formula; symmetry; case; method; F magnetic moment [μB]
Co; Fm-3m, No. 225; atomic fluorine adsorbed on the (111) surface, unreconstructed, with the B step (close-packed, with a triangular microfacet), on the vicinal (332) surface with terraces 11.3 Å wide, one F per 7.3 Å of step, with F in the terrace's middle, in an fcc hollow, bonded to 3 Co of the terrace; r2SCAN+rVV10 on rescaled PBEsol geometries; 0.1